First-principles data

We ran HSE06 on Na3H(OH)2 (space group C2/m) and found that its calculated E_g is 5.28 eV.

When sodium tin tribromide (space group R-3) is calculated with DD-RSH-CAM with spin-orbit coupling, the calculated E_g is 4.49 eV.